DFT results

Within HSE06 ΔSCF on r²SCAN+rVV10 geometries, a surface Hf atom (bonded to 5 O, and to C of the adsorbate; 1.8 Å below the adsorbate-free surface's top heavy atom) beside intact adsorbed CH2 on OH-terminated m-HfO2(-111) (terminal OH: 2.3 nm⁻², bridging OH: 2.3 nm⁻²) (areal coverage of 0.76 per square nanometer) (remark: its lab check passed, but had no case like this; at best metastable, as a reacted form is lower; a bond of the surface opens; less sure for a transition metal in a compound) is found to have a core-level Hf 4f7/2 binding-energy shift (relative to the substrate's own line) of -0.29 eV.